First-principles data

| Crystal | System | Theory | Remark | Ea,des of the gaseous product at 250 °C (Arrhenius) [eV] | log₁₀ of the Arrhenius prefactor for desorption of the gaseous reaction product, in s⁻¹, at 250 °C | 250 °C desorption rate constant of the gaseous product, as log10(k/s⁻¹) |
|---|---|---|---|---|---|---|
| amorphous SiO₂ with 4.1 OH/nm² | reaction [CHO2]* + Mo(CO)6 → [CHO2]Mo(CO)5* + CO at a full inhibitor layer of HCOOH (bound by HCOOH + OH* → CHO2* + H2O; 4.1 per nm²), less one molecule per cell,, in-plane cell area 1.45 nm², pressure of the gas 10 Pa | transition-state theory on r²SCAN+rVV10 | not checked against measurements; one patch of a glass that a learned potential made; the slab has a lower form; with estimated vibrations | 0.06 | 13.5 | 12.9 |